Computed values

When bis(ethylcyclopentadienyl)ruthenium adsorbed on a full inhibitor layer of 3-hexyne (bound by hexyne + H* → C6H11*; 2.8 per nm²), less one molecule per cell, on Cu2O(100) with 5.6 bridging OH per nm² (a model of copper's native oxide) (1.43 nm² cell) is calculated with r2SCAN+rVV10, the shortest hydrogen–copper distance, from the molecule to the surface is 2.71 Å, the z(Ru, precursor) − z(top heavy atom, undisturbed layer) is -0.4 Å and the net QTAIM (Bader) charge of the adsorbed species is 0.00 e.